Computed values

Task: estimate the GGA-PBEsol result for orthorhombic La2AgAu (Pmn21).
Answer: ΔEf -0.5 eV per atom

Q: What does r²SCAN give for trigonal Co5Pt3Ni6 (P3m1)?
A: The ΔEf is 0.0 eV per atom.

Q: What does r²SCAN+D3(BJ)-ATM give for the (11-20) surface of CsNaCd2Sb2 (P-3m1) (7.3 Å film)?
A: The electron affinity is 3.4 eV.

Task: estimate the GGA-PBEsol result for a neutral v_Te center (site 1 of 6) in triclinic Sc2Te3 (P-1) (scandium-rich, 40 atoms/cell) (remark: doubtful).
Answer: formation energy E_f 1.1 eV